Calculated properties

Task: estimate the PBEsol on HSE06 geometries result for the F_C–Ti_Si center in 4H-silicon carbide (P6_3mc) (4H polytype, charge 0, spin 1/2, on the hexagonal site of Si and the quasi-cubic site of C, about Cs symmetry, nucleus: Ti with 3 C at 1.99 to 2.08 Å and 1 F at 2.02 Å, part of the defect and with the most spin) (remark: transition-metal guests' couplings missed their lab check; the orbital term is left out, and may be large).
Answer: axial component of the ⁴⁷Ti hyperfine tensor, (A∥ − a_iso)/2 8.17 MHz

Task: estimate the r²SCAN on HSE06 geometries result for a Ti_Hf center in ferroelectric orthorhombic hafnia (charge +2, spin 1, about C1 symmetry, nucleus: Ti with 7 O at 1.91 to 2.25 Å, part of the defect, 2.25 Å from the atom with the most spin) (remark: transition-metal guests' couplings missed their lab check; a lower, rearranged state exists; the electron may be partly the host's own; the orbital term is left out, and may be large; in a test radical the isotropic part was over 25% off the all-electron value).
Answer: axial component of the ⁴⁷Ti hyperfine tensor, (A∥ − a_iso)/2 0.07 MHz